Computed values

PBE0 predicts that Si vacancy in HfSiO4 (I41/amd) (remark: v_Si(+2) can rearrange into a lower defect; the host may rearrange around v_Si(+2); v_Si(0) can rearrange into a lower defect; v_Si can rearrange into a lower defect) has a (2+/0) charge transition level above the VBM of 0.68 eV.
HSE06 hybrid DFT predicts that the Hf_Al–S_N center in aluminium nitride (remark: at or just beyond a band edge in HSE06) has a (0/1−) charge transition level above the VBM of 5.63 eV and a (0/1−) charge transition level below the CBM of -0.03 eV.